First-principles data

Compound, Case, Functional, Remark, Result
amorphous SiBCN with 8% H (modelled as Si28B24N54C8H10), "reaction Si-N + HF → Si-F + H-N of one molecule with one Si-N bond, at one 1.8 Å bond picked for a low transition state, with the attacked Si bonded to 3 N and 1 C, and the leaving N to 3 Si at angles of 100° and 107° to the bond", r2SCAN+rVV10, this method missed its lab check on reaction energies; the glass is a bond-switching model; this glass's gap and easiest reactions may be those of defects; the attacked bond doesn't fully break, "reaction free energy (25 °C, 1 bar of each gas) -0.46 eV; reaction free energy (400 °C, 1 bar of each gas) 0.12 eV; reaction free energy (900 °C, 1 bar of each gas) 0.88 eV"
Rh(cyclo[C(CHCH3)CHCHCHCH]) adsorbed on Rh(111) precovered with 4.0 N per nm², lateral cell area: 1.01 nm², r2SCAN+rVV10//rev-vdW-DF2, the same calculation in rev-vdW-DF2 missed its lab check on clean surfaces; the slab's lower magnetic state isn't used; it binds differently on the clean surface, adsorption energy relative to that on the clean surface (positive = destabilized) 0.27 eV